First-principles data

r2SCAN meta-GGA run on BaNi₅Si₂ (space group Immm) finished: permittivity at 633 nm (ε1) = -5.7, permittivity at 633 nm (ε2) = 18
r2SCAN meta-GGA run on LaCuAuSn₂ (space group P4/nmm) finished: permittivity at 633 nm (ε1) = -3.1, permittivity at 633 nm (ε2) = 22
r2SCAN meta-GGA run on Rh₄Pt₄In (space group I4/mmm) finished: permittivity at 633 nm (ε1) = -18, permittivity at 633 nm (ε2) = 26
r2SCAN meta-GGA run on BaCa₄Mg (space group P4/mmm) finished: permittivity at 633 nm (ε1) = -8.2, permittivity at 633 nm (ε2) = 6.3
r2SCAN meta-GGA run on Sc₄Zr (space group I4/m) finished: permittivity at 633 nm (ε1) = -3.5, permittivity at 633 nm (ε2) = 16
r2SCAN meta-GGA run on MgCu4Sn-type YMgNi₄ finished: permittivity at 633 nm (ε1) = -11, permittivity at 633 nm (ε2) = 16
r2SCAN meta-GGA run on La₃RhIr₂Sn₃ (space group P6̄2m) finished: permittivity at 633 nm (ε1) = 5.6, permittivity at 633 nm (ε2) = 19
r2SCAN meta-GGA run on La2CuAg (space group Pmn21) finished: permittivity at 633 nm (ε1) = -8.3, permittivity at 633 nm (ε2) = 13
r2SCAN meta-GGA run on Y₂PtAgGa₄ (space group Amm2) finished: permittivity at 633 nm (ε1) = -0.16, permittivity at 633 nm (ε2) = 21
r2SCAN meta-GGA run on BaAu₃Sn (space group I4mm) finished: permittivity at 633 nm (ε1) = -8.2, permittivity at 633 nm (ε2) = 15
r2SCAN meta-GGA run on Sc₂Pd₃Au₃ (space group R32) finished: permittivity at 633 nm (ε1) = 5.2, permittivity at 633 nm (ε2) = 22
r2SCAN meta-GGA run on TiAuGa₂ (space group Cmcm) finished: permittivity at 633 nm (ε1) = 2.2, permittivity at 633 nm (ε2) = 28